Formula & Space group & Case & Method & Remark & Energy relative to the ferromagnetically initialized configuration [meV per V atom] \\
\hline
CaVS3 & P4mm & spins alternating (100) planes & LDA & doubtful: it includes the strain energy of another functional's geometry & -316.6 \\
VNbO4 & P-421m & no spin & r²SCAN & doubtful: it includes the strain energy of another functional's geometry & 788.1 \\
tetragonal HfVO4 (hafnium vanadium oxide) & P-42_1m, No. 113 & treated as non-magnetic & GGA-PBEsol & - & 150.9 \\